Calculated properties

Within OFR2, Bi₅PbHg₂ in Cm is found to have a density of states within about 0.2 eV of the Fermi energy of 0.490 states/eV per atom.